## Li4AlTaO6 (Amm2), (010) surface, 15.5 Å film
SevenNet-0 (machine-learned potential) results
surface energy: 0.47 J/m²

## orthorhombic Ta2VCN2 (Amm2, No. 38), (010) surface plane, thickness t = 8.9 Å
MACE-MPA-0 (machine-learned potential) results
surface energy: 2.65 J/m²

## orthorhombic MnIrSi (Pnma, No. 62), (010) surface plane, thickness t = 3.9 Å
PBE results
surface energy: 2.09 J/m²

## trigonal InBAs2 (P3m1, No. 156), (11-20) surface plane, thickness t = 5.6 Å
PBE results
remark: doubtful: it includes the strain energy of another functional's geometry
surface energy: 0.09 J/m²

## bcc Nb, (111) surface plane, thickness t = 10.5 Å
ADP (force field) results
surface energy: 2.04 J/m²
measured: Nb (Im-3m): mean surface energy 2.1 J/m² (high temperature, printed temperature unit doubtful)

## InGa2Al2Sb5 (R3m), (11-20) surface, 8.9 Å film
PBE+D4 results
remark: doubtful: it includes the strain energy of another functional's geometry
surface energy: 0.63 J/m²

## hexagonal K2CdZnBi2 (P-6m2, No. 187), (11-20) surface plane, thickness t = 7.2 Å
PBE results
remark: doubtful: it includes the strain energy of another functional's geometry
surface energy: 0.31 J/m²

## hexagonal CaLiAs (P-62m, No. 189), (10-10) surface plane, thickness t = 12.4 Å
PET-OMat-S (machine-learned potential) results
surface energy: 0.87 J/m²

## cubic HgLi3 (Fm-3m, No. 225), (110) surface plane, thickness t = 9.2 Å
r2SCAN results
remark: doubtful: it includes the strain energy of another functional's geometry
surface energy: 0.62 J/m²

## akimotoite (MgSiO3), (0001) surface plane, thickness t = 9.1 Å
SevenNet-l3i5 (machine-learned potential) results
surface energy: 0.99 J/m²

## MnP-type CrP, (100) surface plane, thickness t = 10.6 Å
PBE results
remark: doubtful: it includes the strain energy of another functional's geometry
surface energy: 2.54 J/m²

## delafossite PdCoO2 (R-3m), (11-20) surface, 8.4 Å film
PBEsol results
surface energy: 1.76 J/m²

## CrB-type NiB, (001) surface plane, thickness t = 5.9 Å
PBEsol results
surface energy: 2.83 J/m²

## BaMgGe (P4/nmm), (100) surface, 4.6 Å film
PBE results
remark: doubtful: it includes the strain energy of another functional's geometry
surface energy: 0.55 J/m²

## trigonal CoAl2 (P-3m1, No. 164), (11-20) surface plane, thickness t = 6.9 Å
LDA results
remark: doubtful: it includes the strain energy of another functional's geometry
surface energy: 1.85 J/m²

## HfZrTiN3 (Imm2), (010) surface, 6.7 Å film
PBEsol results
surface energy: 1.57 J/m²

## Mo2AsP (Pmc21), (010) surface, 12.8 Å film
PBE results
surface energy: 2.15 J/m²

## TiAu2 (I4/mmm), (001) surface, 16.9 Å film
PBEsol results
surface energy: 1.96 J/m²

## tetragonal rutile VO2, (001) surface plane, thickness t = 4.2 Å
vdW-DF-cx results
remark: doubtful: it includes the strain energy of another functional's geometry
surface energy: 1.88 J/m²

## monoclinic In3GaP4 (Cm, No. 8), (010) surface plane, thickness t = 4.1 Å
PBEsol results
surface energy: 0.54 J/m²

## CoNiSi2 (Pmn21), (010) surface, 5.1 Å film
r2SCAN results
remark: doubtful: it includes the strain energy of another functional's geometry
surface energy: 2.77 J/m²

## NiO (Fm-3m), (001) surface, 8.4 Å film
PET-OMat-S (machine-learned potential) results
remark: not the ground state
surface energy: 0.92 J/m²

## hexagonal CoSe (P63/mmc, No. 194), (11-20) surface plane, thickness t = 7.1 Å
PBEsol results
surface energy: 0.27 J/m²

## MgZnO2 (Cm), (010) surface, 8.3 Å film
optB88-vdW results
remark: doubtful: it includes the strain energy of another functional's geometry
surface energy: 1.51 J/m²

## KO4Br (I41/a), (001) surface, 6.5 Å film
RPBE results
remark: doubtful: it includes the strain energy of another functional's geometry
surface energy: 0.07 J/m²

## NiTi (P21/m), (010) surface, 11.9 Å film
EAM (force field) results
surface energy: 1.63 J/m²

## rhombohedral SnCSi6 (R3m, No. 160), (11-20) surface plane, thickness t = 7.5 Å
LDA results
remark: doubtful: it includes the strain energy of another functional's geometry
surface energy: 1.03 J/m²

## α-Al2O3 (R-3c, No. 167), (0001) surface plane, thickness t = 6.5 Å
WC results
remark: doubtful: it includes the strain energy of another functional's geometry
surface energy: 1.91 J/m²
measured: Al2O3 (R-3c): mean surface energy 1 J/m² (from equilibrium with liquid nickel, sessile drop)

## Ru2PtNi (Cm), (010) surface, 6.6 Å film
LDA results
remark: doubtful: it includes the strain energy of another functional's geometry
surface energy: 3.09 J/m²

## tetragonal Co2NiSi6 (I4/mmm, No. 139), (100) surface plane, thickness t = 5.7 Å
PBE results
surface energy: 1.62 J/m²

## orthorhombic Cr3B4 (Immm, No. 71), (100) surface plane, thickness t = 7.3 Å
MACE-MPA-0 (machine-learned potential) results
surface energy: 3.42 J/m²

## trigonal MnPdTe2 (P-3m1, No. 164), (10-10) surface plane, thickness t = 10.7 Å
PBEsol results
surface energy: 0.55 J/m²